First-principles data

## relaxed-Si$_{0.5}$Ge$_{0.5}$(001)/SiO$_2$ heterostructure, Si atom (bonded to 4 O at 1.59 to 1.62 Å; 5.9 Å into the amorphous SiO2 from the interface) in a stack
HSE06 hybrid DFT results
remark: one small model of the interface; the alloy is an ordered stand-in
intrinsic-atomic-orbital (IAO) charge of Si (ground state): 1.85 e

## amorphous In-Ga-Zn oxide (In:Ga:Zn = 2:3:1), Ga atom (bonded to 4 O at 1.79 to 1.98 Å), defect-free, quenched sample 1
r2SCAN meta-GGA results
remark: such values missed their lab check; a learned potential made the glass
quadrupole coupling C_Q of ⁷¹Ga: -31.0 MHz
field-gradient asymmetry η: 0.43